Calculated properties

| crystal | system | functional | remark | ¹⁷O QCC (C_Q) [MHz] | EFG asymmetry parameter η |
|---|---|---|---|---|---|
| amorphous InGaZnO4 (cooled at 270 K/ps) | O atom (bonded to 1 In, 1 Ga and 1 Zn; 3.71 Å from the defect) at an O vacancy holding one H (charge -1; as H on metal; the missing O was bonded to 2 In, 1 Ga and 1 Zn; nearest metals In at 1.9 Å, Ga at 1.9 Å, Zn at 2.0 Å, In at 2.7 Å and Ga at 3.6 Å) | DFT-r2SCAN | such values missed their lab check; a learned potential made the glass; it may ionize in a larger cell; metals trap two of the electrons, and in HSE06 such forms are almost never as stable as charge +1 | 5.56 | 0.50 |